formula  space group  theory  result
Sr2N2Br  C2/c  DFT-r2SCAN  average atomic basin volume of strontium from Bader analysis 18.6 Å^3; average atomic basin volume of nitrogen from Bader analysis 15.8 Å^3; average atomic basin volume of bromine from Bader analysis 37.5 Å^3
potassium cadmium antimonide K2CdSb2  C2/m  r2SCAN+rVV10  average atomic basin volume of potassium from Bader analysis 22.6 Å^3; average atomic basin volume of cadmium from Bader analysis 27.8 Å^3; average atomic basin volume of antimony from Bader analysis 45.7 Å^3
Sc-Au-Al compound Sc3Au4Al7  C2/m  DFT-r2SCAN  average atomic basin volume of scandium from Bader analysis 12.0 Å^3; average atomic basin volume of gold from Bader analysis 34.2 Å^3; average atomic basin volume of aluminum from Bader analysis 10.8 Å^3
copper nickel iron telluride CuNiFeTe3  P2_1/m  r2SCAN+rVV10  average atomic basin volume of copper from Bader analysis 13.8 Å^3; average atomic basin volume of nickel from Bader analysis 12.2 Å^3; average atomic basin volume of iron from Bader analysis 12.0 Å^3; average atomic basin volume of tellurium from Bader analysis 31.8 Å^3
titanium molybdenum tin carbide Ti2Mo4Sn3C3  C2/c  DFT-r2SCAN  average atomic basin volume of titanium from Bader analysis 9.6 Å^3; average atomic basin volume of molybdenum from Bader analysis 14.3 Å^3; average atomic basin volume of tin from Bader analysis 22.8 Å^3; average atomic basin volume of carbon from Bader analysis 10.8 Å^3
Ti-Ni-Zn compound TiNi5Zn2  I4/mmm  DFT-r2SCAN  average atomic basin volume of titanium from Bader analysis 8.9 Å^3; average atomic basin volume of nickel from Bader analysis 12.2 Å^3; average atomic basin volume of zinc from Bader analysis 11.1 Å^3
CuCoGeS4  Imma  DFT-r2SCAN  average atomic basin volume of copper from Bader analysis 13.6 Å^3; average atomic basin volume of cobalt from Bader analysis 9.3 Å^3; average atomic basin volume of germanium from Bader analysis 10.7 Å^3; average atomic basin volume of sulfur from Bader analysis 20.2 Å^3
gadolinium copper sulfide GdCuS2  P2_1/c  DFT-r2SCAN  average atomic basin volume of gadolinium from Bader analysis 16.3 Å^3; average atomic basin volume of copper from Bader analysis 12.5 Å^3; average atomic basin volume of sulfur from Bader analysis 23.5 Å^3
lanthanum gallium silicide La3Ga2Si2  C2/m  DFT-r2SCAN  average atomic basin volume of lanthanum from Bader analysis 24.2 Å^3; average atomic basin volume of gallium from Bader analysis 23.5 Å^3; average atomic basin volume of silicon from Bader analysis 26.9 Å^3
zirconium oxide Zr6O  P-31c  DFT-r2SCAN  average atomic basin volume of zirconium from Bader analysis 22.1 Å^3; average atomic basin volume of oxygen from Bader analysis 10.4 Å^3
KRaAsS4  P2_1/m  r2SCAN+rVV10  average atomic basin volume of potassium from Bader analysis 22.6 Å^3; average atomic basin volume of radium from Bader analysis 30.2 Å^3; average atomic basin volume of arsenic from Bader analysis 14.0 Å^3; average atomic basin volume of sulfur from Bader analysis 34.3 Å^3
lanthanum europium zirconium oxide LaEuZr2O7  Imma  DFT-r2SCAN  average atomic basin volume of lanthanum from Bader analysis 18.0 Å^3; average atomic basin volume of europium from Bader analysis 15.5 Å^3; average atomic basin volume of zirconium from Bader analysis 10.1 Å^3; average atomic basin volume of oxygen from Bader analysis 14.3 Å^3